Computed values

HSE gives a zinc-on-gallium substitution in monoclinic gallium sesquioxide (on Ga bonded to 4 O at 1.84 Å on average, magnetization 1 μB per cell at charge 0 and 0 μB per cell at charge -1, not the lowest-energy form at charge -1) (remark: such values missed their lab check) a 0 K emission peak width (FWHM) for capture of a CBM electron by the 0 charge state of 0.57 eV.